Simulation summary

| crystal | symmetry | system | functional | remark | result |
|---|---|---|---|---|---|
| tetragonal SnCeMg | #139 | (100)-plane biaxial strain: +3% | DFT (PBEsol) | - | lowest ω_opt(Γ) (< 0 if imaginary) 57.34 cm-1 |
| trigonal AlSiP | #156 | (0001)-plane biaxial strain: -4.5% | rSCAN | - | average volume per atom 19.1 A^3/atom |
| tetragonal ordered AlP0.5Sb0.5 | #115 | (110)-plane biaxial strain: +2% | hybrid DFT (HSE06) | - | theoretical lowest direct band-gap energy E_dir 1.168 eV |
| tetragonal ZnAu4 | #139 | - | r2SCAN+D4+SOC | - | mean density of states in a window of roughly ±0.2 eV centred on E_F 0.264 states/eV per atom |
| Cd2Mg5Se7 | R3m | - | MACE-MPA-0+D3(BJ) (machine-learned potential) | without LO-TO splitting | highest optical phonon frequency at Γ 319 cm-1 |
| orthorhombic In3BSbAs3 | #38 | - | PET-OMat-S (machine-learned potential) | - | formation energy 0.02 eV atom⁻¹ |
| trigonal GaZn2Sc3 | #164 | under biaxial strain of +1.6% in the (0001) plane, other dimensions fixed | r2SCAN+rVV10 | - | theoretical band gap 0.00 eV |
| hexagonal Pd2Ge | #189 | [0001]–[11-20] shear strain: +1.8% | SevenNet-l3i5 (machine-learned potential) | - | lowest ω_opt(Γ) (< 0 if imaginary) 37.01 cm-1 |
| tetragonal ZnMnSe2 | #115 | - | SCAN+rVV10 | not the ground state | formation energy -0.64 eV atom⁻¹ |
| tetragonal AlZrC2 | #123 | - | revTPSS | - | formation energy -0.12 eV atom⁻¹ |
| orthorhombic AgBaO2 | #63 | same cell size and shape as BaRhO2 | DFT (r2SCAN) | - | ⟨d_NN⟩ 2.306 angstrom; mean distance between the silver site and the 4 closest atoms 2.170 angstrom |
| Ba2CaSeO6 | Fm-3m | - | DFT (r2SCAN) | - | formation energy -2.42 eV atom⁻¹ |